Cd2Zr [I41/amd]
functional: PET-OMat-S (machine-learned potential)
energy of formation: -0.1 eV/atom

LaCuAl [P-6m2]
functional: SevenNet-0 (machine-learned potential)
energy of formation: -0.4 eV/atom

InHf3C [Cmcm]
functional: PET-OMat-S (machine-learned potential)
energy of formation: -0.6 eV/atom

MgGeTl2In2O8 [Cm]
functional: r2SCAN meta-GGA
energy of formation: -1.5 eV/atom

Sc2YP3 [I4/mmm]
functional: PET-OMAD-S (machine-learned potential)
energy of formation: -1.6 eV/atom

WMoNb2Pt2S12 [C2]
functional: rev-vdW-DF2
energy of formation: -0.7 eV/atom

ordered Hf0.5Zr0.5Se3 [Pm]
functional: r²SCAN+D3(BJ)
energy of formation: -1.2 eV/atom

LaAlGa2O6 [R-3]
functional: DFT (PBEsol)
energy of formation: -2.6 eV/atom

GaAgSO [Pc], P1 order with 50% unlike pairs
functional: r²SCAN+D4
remark: doubtful: it includes the strain energy of another functional's geometry
energy of formation: -1.0 eV/atom

MgFeIrSn [F-43m]
functional: MACE-MPA-0 (machine-learned potential)
energy of formation: -0.1 eV/atom

Ag2LiF4 [Fd-3m]
functional: r2SCAN meta-GGA
energy of formation: -1.7 eV/atom

FeMnNi2 [Pmm2]
functional: mBEEF
remark: doubtful: it includes the strain energy of another functional's geometry
energy of formation: 0.0 eV/atom

Pt3RhIrLa [Imma]
functional: r2SCAN meta-GGA
energy of formation: -0.7 eV/atom

HgV [R-3m]
functional: vdW-DF-cx
remark: not the ground state; doubtful: it includes the strain energy of another functional's geometry
energy of formation: 0.3 eV/atom

MnNi2Sb [P42/mmc]
functional: DFT (PBEsol)
energy of formation: 0.1 eV/atom

GeNi6Ga [P4/mmm]
functional: DFT-LDA
remark: doubtful: it includes the strain energy of another functional's geometry
energy of formation: -0.3 eV/atom